Computed values

* zircon-type YAsO4 (I4_1/amd), interstitial H atom: r2SCAN with HSE06 band edges transition level above valence band (+1/-1) 4.11 eV, transition level below conduction band (+1/-1) 2.01 eV
* Ga2TeS2 (I4_1md), Ga vacancy: r2SCAN+rVV10 with HSE06 band edges transition level above valence band (+1/-1) 0.64 eV, transition level below conduction band (+1/-1) 2.37 eV, transition level above valence band (-1/-2) 1.98 eV, transition level below conduction band (-1/-2) 1.04 eV, transition level above valence band (-2/-3) 2.16 eV, transition level below conduction band (-2/-3) 0.86 eV
* Cu2HgO4 (I4_1/a), Cu self-interstitial: r2SCAN with HSE06 band edges (remark: further charges may be stable) transition level above valence band (+2/+1) 0.88 eV, transition level below conduction band (+2/+1) 0.73 eV
* GeAsSe (Pnna), Ge vacancy, site 4c at 0.25 0 0.23: r2SCAN+rVV10 with HSE06 band edges (remark: further charges may be stable) transition level above valence band (+1/0) 0.63 eV, transition level below conduction band (+1/0) 1.64 eV, transition level above valence band (0/-1) 0.84 eV, transition level below conduction band (0/-1) 1.43 eV, transition level above valence band (-1/-2) 1.63 eV, transition level below conduction band (-1/-2) 0.64 eV
* AgCd2GaS4 (I-42m), Mg-for-Ga substitution: r2SCAN with HSE06 band edges (remark: further charges may be stable) transition level above valence band (0/-1) 0.20 eV, transition level below conduction band (0/-1) 1.90 eV
* Mg2CdSe3 (Cc), interstitial H atom: DD-RSH-CAM transition level above valence band (+1/-1) 2.45 eV, transition level below conduction band (+1/-1) 1.22 eV
* ordered WSe0.5S1.5 (Pm), Eu-for-W substitution, site 1a at 0 0 0: r2SCAN+rVV10 with HSE06 band edges transition level above valence band (0/-1) 0.18 eV, transition level below conduction band (0/-1) 1.36 eV, transition level above valence band (-1/-2) 0.69 eV, transition level below conduction band (-1/-2) 0.85 eV, transition level above valence band (-2/-3) 1.53 eV, transition level below conduction band (-2/-3) 0.00 eV
* Pb3GeO5 (P2_1), Tl-for-Pb substitution, site 2a at 0.01 0 0.02: DD-RSH-CAM transition level above valence band (+1/0) 0.96 eV, transition level below conduction band (+1/0) 3.00 eV, transition level above valence band (0/-1) 1.30 eV, transition level below conduction band (0/-1) 2.65 eV
* β-Si3N4 (P6_3/m), pair made of Si on the N site and a P-for-Si substitution: HSE06 (remark: P_Si–Si_N(-1) can rearrange into a lower defect; P_Si–Si_N(-2) can rearrange into a lower defect; P_Si–Si_N can rearrange into a lower defect) transition level above valence band (-1/-2) 4.89 eV, transition level below conduction band (-1/-2) 0.88 eV
* Cu2HgSiS4 (Pmn21), Ni on Cu's site: DD-RSH-CAM transition level above valence band (+1/0) 1.93 eV, transition level below conduction band (+1/0) 0.22 eV
* Cs2Rb3Br5 (C2/m), Ba on Cs's site: HSE06 transition level above valence band (+1/0) 4.99 eV, transition level below conduction band (+1/0) 0.21 eV
* AgZnPS4 (Pna2_1), N-for-S substitution, site 4a at 0.11 0.75 0.33: r2SCAN with HSE06 band edges (remark: further charges may be stable) transition level above valence band (0/-1) 0.77 eV, transition level below conduction band (0/-1) 2.63 eV
* Ba4Bi2O (I4mm), interstitial H atom: HSE06 transition level above valence band (+1/-1) 0.46 eV, transition level below conduction band (+1/-1) 0.61 eV
* Bi3TaO7 (P-1), Bi self-interstitial: r2SCAN with HSE06 band edges (remark: further charges may be stable) transition level above valence band (+3/+1) 2.47 eV, transition level below conduction band (+3/+1) 1.26 eV, transition level above valence band (+1/-1) 2.70 eV, transition level below conduction band (+1/-1) 1.03 eV
* okayamalite (Ca2SiB2O7), Si on the B site: r2SCAN with HSE06 band edges transition level above valence band (+1/-1) 5.50 eV, transition level below conduction band (+1/-1) 2.22 eV, transition level above valence band (-1/-3) 6.49 eV, transition level below conduction band (-1/-3) 1.23 eV
* SrMg2As2 (P-3m1), interstitial H: DD-RSH-CAM transition level above valence band (+1/-1) 1.04 eV, transition level below conduction band (+1/-1) 1.10 eV